With DFT (PBEsol), we obtain for K4Cu4SeS3 (Imm2) (-2.4% biaxial strain in the (010) plane) a lowest zone-centre optic mode frequency (negative when imaginary) of 58.66 1/cm.
Calculations on Br2La (R3m) (+2.4% equibiaxial strain in (0001)) with r2SCAN+D3(BJ) yield a theoretical band-gap energy of 0.00 eV.
With DFT (PBEsol), we obtain for CdNiPtZn (I-4m2) a Debye temperature from elastic wave velocities of 264.2 K.
With GW (G₀W₀@HSE06), we obtain for CdCu2SSeSiTe2 (Cm) (+3.6% shear deformation between [100] and [010]) a theoretical minimum direct band gap of 1.273 eV.
Calculations on CaCo3GeSn (P-6m2) with DFT (PBEsol) yield a density of states N(E) averaged over approximately EF ± 0.2 eV of 0.972 states/eV per atom, a modulus of rigidity (Hill average) of 70.19 GPa, an E_Hill of 177.4 GPa, a C11 of 183.0 GPa, a C12 of 62.05 GPa and a C13 of 101.4 GPa.
Calculations on CdZnSn2Sb4 (I-4) (at 4.5 GPa) with r2SCAN meta-GGA (remark: without LO-TO splitting) yield a highest-frequency Γ mode without LO–TO splitting of 216 1/cm.
With DFT (PBEsol), we obtain for Ta2GeSi3 (C2) a polycrystalline longitudinal elastic wave velocity vl of 5.785 km s⁻¹, a transverse elastic wave velocity in the polycrystal of 3.380 km s⁻¹ and a Debye temperature from elastic wave velocities of 455.0 K.
Calculations on HgGa4Sb4Te (R3m) (+2% uniaxial strain along [11-20]) with r2SCAN meta-GGA yield a mean strain normal to the load axis of -0.470 %.
Calculations on Hf3TiCN2 (I4mm) with HSE06 hybrid DFT yield a density of states N(E) averaged over approximately EF ± 0.2 eV of 0.375 states/eV per atom.
Calculations on BrCa2H3 (P-3m1) with HSE06 hybrid DFT (remark: without LO-TO splitting) yield a highest-frequency Γ mode without LO–TO splitting of 1080 1/cm.
With r2SCAN meta-GGA, we obtain for O4SbY (I41/amd) a total (electronic + ionic) dielectric constant of 11.6.
Calculations on Ga2SeS (R3m) with rev-vdW-DF2 yield an enthalpy of formation of -0.65 eV/atom.
With PET-OMat-S (machine-learned potential), we obtain for Al2CuNi (R3m) an enthalpy of formation of -0.12 eV/atom.
With r2SCAN meta-GGA, we obtain for TiO2-II (Pbcn) a d_max from O to its first coordination shell of 2.096 Å.
Calculations on ClCsHRb (R3m) (+1.6% equibiaxial strain in (0001)) with HSE06 hybrid DFT yield a theoretical band-gap energy of 4.22 eV.
Calculations on CsKLi2S2 (P4mm) with DFT (PBEsol) yield a hole effective mass (harmonic mean over directions) of 1.047 mₑ, a modulus of rigidity (Hill average) of 13.49 GPa, an E_Hill of 33.45 GPa, a C11 of 52.08 GPa and a C12 of 8.91 GPa.